Simulation summary

At the the Wannier-Mott model (on r2SCAN's masses and permittivity) level, Ba2CaP2 (Cmcm) (remark: by the Wannier-Mott model) shows a computed binding energy of the exciton that the optical gap counts of 0.06 eV.